Computed values

## atomic Zn adsorbed on Mo(110) precovered with 14.3 Zn per nm², 1.12 nm² cell
optB88-vdW//rev-vdW-DF2 results
remark: the same calculation in rev-vdW-DF2 missed its lab check on clean surfaces
adsorption energy ΔE_ads (exothermic negative): -0.69 eV
shift in adsorption energy vs. the clean surface (positive if weaker): 0.76 eV